A freestanding [111]-oriented nanowire, 0.59 nm in diameter, of Mo3Si (Pm-3n, no. 223) (16 atoms per unit cell, composition Mo12Si4) was studied in PBEsol on rescaled r2SCAN geometries (remark: functionals differ widely on its moments), where its maximum magnetic moment per atomic site equals 0.00 Bohr magnetons.
Within RPBE on rescaled r2SCAN geometries, a freestanding 0.68-nm-thick (11-20)-oriented thin film of Ru (P63/mmc, no. 194) (5 atomic layers thick, top surface covered by an ordered fluorine overlayer at 5 atoms nm⁻²) (remark: functionals differ widely on its moments) is found to have a maximum magnetic moment per atomic site of 0.53 Bohr magnetons, a lowest signed atom-resolved magnetic moment (positive along the largest moment) of -0.38 Bohr magnetons and a net magnetic moment per 11-atom cell (sum of atomic moments) of 0.37 Bohr magnetons.